DFT results

electron-induced heterolytic cleavage InHFCl → InHF⁺ + Cl⁻ in the gas phase by CCSD(T)//ωB97X-D3(BJ) (remark: not checked against measurements) => thermodynamic threshold (T = 0 K) 8.08 eV
amorphous mixed oxide of indium, gallium and zinc in the atomic proportions 10:1:1, In atom (bonded to 5 O; 2.95 Å from the defect) at an O vacancy (charge 0; the missing O was bonded to 3 In; nearest metals In at 2.0 Å, In at 2.1 Å, In at 2.3 Å, In at 2.9 Å and Zn at 3.2 Å) by LAK on r2SCAN geometries (remark: such values missed their lab check, which had only other elements; a learned potential made the glass; it may ionize in a larger cell) => ¹¹⁵In NQCC (C_Q) -164 MHz